Crystal	Symmetry	Case	Theory	Remark	Result
CdAlGaSe4	I-4	-	r²SCAN	-	maximum phonon frequency at Γ (simulation cell) 364.1 cm⁻¹; ΔE_mix vs. I-4 CdGa2Se4 and I-4 CdAl2Se4 0.959 meV/atom
ordered MoS0.5Te1.5	P3m1	neutral Mo vacancy (next to 3 S and 3 Te), relative to the pure elements, supercell of 24 atoms	LDA	doubtful: it includes the strain energy of another functional's geometry	formation enthalpy 3.7 eV
ordered Hf0.5Ti0.5Si2	F222	W incorporated on the Hf sublattice, 1 of 6 replaced	PET-OMAD-S (machine-learned potential)	-	energy of substitution 0.3 eV
BaSrZrTiO6	Pmm2	-	r²SCAN	-	theoretical energy band gap 3.0 eV
cesium germanium bromide	I4/mcm	-	PET-OMAD-S (machine-learned potential)	-	formation enthalpy -1.2 eV atom⁻¹
GaAl2P2As	Imm2	(010) face, d_slab = 11.8 Å	PBE+D3(BJ)	-	electron affinity 4.1 eV
ordered Ga0.25Al0.75N	P3m1	(11-20) face, d_slab = 7.9 Å	rSCAN	-	electron affinity 3.2 eV
ScInN2	P4/mmm	(110) surface, 9.2 Å film	GGA-PBE	-	electron affinity 3.8 eV
CoNiAl2	P2_1	(001) face, d_slab = 13.7 Å	r²SCAN	doubtful: it includes the strain energy of another functional's geometry	γ_surf 2.7 J/m²
Hf2ZrSnSe8	-	nanosheet	HSE06	doubtful: the k-points may have missed a band edge, or a crossing of bands	theoretical energy band gap 0.2 eV
Sn2GeSe6	C2/m	nanosheet, 2L	PET-OMAD-S+D3(BJ) (machine-learned potential)	-	cleavage energy 0.6 J/m²
NaScAg2As2	P-62m	-	GGA-PBE	-	formation enthalpy -0.5 eV atom⁻¹
TiIrO4	Cmmm	(100) face, d_slab = 9.6 Å	GGA-PBEsol	-	theoretical energy band gap 0.0 eV
ordered Mg0.5Zn0.5Br2	P2/m	nanosheet, 1 monolayer	PBE+D4	-	ionisation energy 7.1 eV
TiNbCoRu	Imma	-	GGA-PBEsol	-	formation enthalpy -0.3 eV atom⁻¹
platinum digermanide	Pnnm	(100) face, d_slab = 5.8 Å	rSCAN	-	work function 4.7 eV